Simulation summary

SiH2I adsorbed on the CH3-precovered Si-terminated NbSi2(10-12) surface (7.8 CH3/nm²), surface cell area 1.53 nm² by rev-vdW-DF2 (remark: the surface itself rearranges; an adsorbed state may be short-lived; may include a further rebuilding of the surface) => d_min(Si–Nb), adsorbate Si to surface Nb 2.59 Å, nearest-neighbour distance from adsorbate Si to surface Si 2.80 Å, d_min(H–Nb), adsorbate H to surface Nb 1.91 Å, longest Si-H bond length in the adsorbate 1.59 Å, Si–I bond distance in the adsorbate 2.57 Å